Computed values

AuSn(0001)/Ge₂Sb₂Te₅(0001)
functional: r2SCAN+rVV10 with HSE06 band edges
remark: this method failed a lab check: a barrier's change between two metals on one substrate
Schottky barrier to the conduction band: 0.08 eV
Schottky barrier to the valence band: 0.25 eV

Pt(111) bonded to β-YF3-type YF₃(010)
functional: r2SCAN+rVV10 with HSE06 band edges
Schottky barrier to the conduction band: 4.64 eV